Calculated properties

With r2SCAN, we obtain for O-site N in amorphous Ga-Zn mixed oxide ([Ga]:[Zn] = 5:1) (at an O site originally bonded to Ga at 1.82 Å, Ga at 1.84 Å, Ga at 1.95 Å, Fermi level at the conduction band minimum, against ½N2 and ½O2) (remark: a learned potential made the glass; not checked against measurements, and a related check on crystals missed; a single hole may be bound too weakly; one site in one model; may include the glass's own relaxation) a formation energy in charge state 0 of 4.48 eV.
Calculations on MoCl2 adsorbed on the Si-terminated (112) surface of tetragonal MoSi2 with RPBE//rev-vdW-DF2 (remark: the same calculation in rev-vdW-DF2 missed its lab check) yield an E_form (ref. Mo(s), HCl(g), H2(g)) of -2.27 eV.